We ran r2SCAN on O8 Pd1 S2 Sr1 (No. 148) and found that its formation energy is -1.71 eV/atom.

We ran r2SCAN on Mg2Au4ZnIn (R-3m) and found that its formation energy is -0.42 eV/atom.

We ran r2SCAN+rVV10 on Se4 Te2 V3 (No. 156) and found that its formation energy is -0.67 eV/atom.

When In4 Ni2 Sr1 Y1 (No. 38) is calculated with r2SCAN, the formation energy is -0.44 eV/atom.

When As4 La3 Pt4 (No. 71) is calculated with r2SCAN, the formation energy is -1.20 eV/atom.

When Mg8NiAg2 (C2/m) is calculated with r2SCAN, the formation energy is -0.08 eV/atom.

We ran r2SCAN+U on Co1 Cu2 Fe3 O24 P6 (No. 146) and found that its formation energy is -1.93 eV/atom.

When Sr3YAl8 (R3m) is calculated with r2SCAN, the formation energy is -0.33 eV/atom.

When Ba2Cu(OH)6 (P21/c) is calculated with r2SCAN+U, the formation energy is -1.69 eV/atom.

We ran r2SCAN on V12RuGa3 (Pmmm) and found that its formation energy is -0.26 eV/atom.

We ran r2SCAN on O8 P2 Pb1 Pt1 (No. 12) and found that its formation energy is -1.80 eV/atom.

We ran r2SCAN on Ca2 Pt1 Si3 (No. 69) and found that its formation energy is -0.84 eV/atom.

We ran r2SCAN+U on Br2 Cl4 In2 U1 (No. 12) and found that its formation energy is -1.49 eV/atom.

When C₁₆H₁₁ClO₂ (No. 2) is calculated with r2SCAN+rVV10, the formation energy is -0.13 eV/atom.

When C₂₆H₃₆NiO₄P₂ (No. 2) is calculated with r2SCAN+rVV10, the formation energy is -0.20 eV/atom.

When YScPt4Al2 (P-6m2) is calculated with r2SCAN, the formation energy is -1.25 eV/atom.

We ran r2SCAN on Ag1 O3 Rh1 (No. 148) and found that its formation energy is -0.56 eV/atom.

We ran r2SCAN on Cu2 Na1 Te2 (No. 164) and found that its formation energy is -0.41 eV/atom.

When NbV2Se4 (C2/m) is calculated with r2SCAN, the formation energy is -0.97 eV/atom.

We ran r2SCAN on Cu1 Rh5 Sc6 (No. 71) and found that its formation energy is -0.93 eV/atom.

When K3 Np1 O6 (No. 14) is calculated with r2SCAN, the formation energy is -2.15 eV/atom.

We ran r2SCAN on Al1 Cd1 Ce3 S7 (No. 173) and found that its formation energy is -1.91 eV/atom.

We ran r2SCAN on Ni2 Y1 Zn1 (No. 194) and found that its formation energy is -0.38 eV/atom.

We ran r2SCAN on PrPdSn (Pnma) and found that its formation energy is -0.95 eV/atom.

When MnSn2O2Br2 (C2/m) is calculated with r2SCAN+U+rVV10, the formation energy is -1.39 eV/atom.

When ordered Cs₀.₂Rb₀.₈F (No. 12) is calculated with r2SCAN, the formation energy is -2.86 eV/atom.

We ran r2SCAN on As1 Hf1 Rh5 (No. 123) and found that its formation energy is -0.64 eV/atom.

When Cl6 In2 Np1 (No. 136) is calculated with r2SCAN+rVV10, the formation energy is -1.64 eV/atom.

We ran r2SCAN on LaAu2Sn3 (C2/m) and found that its formation energy is -0.50 eV/atom.

We ran r2SCAN on CsCl-type ScCu and found that its formation energy is -0.27 eV/atom.

When Fe1 Mn5 O12 (No. 12) is calculated with r2SCAN+U+rVV10, the formation energy is -1.66 eV/atom.

We ran r2SCAN on Co5 Ni2 Rh1 (No. 59) and found that its formation energy is -0.01 eV/atom.